Calculated properties

| Formula | Space group | System | Theory | Surface energy [J/m²] |
|---|---|---|---|---|
| intermetallic TaTc(111) surface | Pm-3m | - | r2SCAN | 3.6 |
| scandium oxide (ScO) | Pmmn | (031) surface | r2SCAN | 1.0 |